DFT results

Task: estimate the r2SCAN+rVV10, quasi-harmonic to first order result for MoS2 (#194) (remark: relaxed again to a volume 9% larger than its try's).
Answer: thermal expansion along c at 300 K by r2SCAN 9.8 10⁻⁶/K
As measured, it has a linear thermal expansion coefficient of 8.65 10⁻⁶/K (hexagonal, along c, 300 to 1000 K).

Task: estimate the r2SCAN, quasi-harmonic to first order result for Mg2B2O5 (#2).
Answer: thermal expansion along c at 300 K by r2SCAN 8.6 10⁻⁶/K

Task: estimate the r2SCAN, quasi-harmonic to first order result for CaZr(BO3)2 (R-3).
Answer: thermal expansion along c at 300 K by r2SCAN 14.0 10⁻⁶/K

Q: What does r2SCAN, quasi-harmonic to first order give for Hf2ZrO3 (#189)?
A: The thermal expansion along c at 300 K by r2SCAN is 9.5 10⁻⁶/K.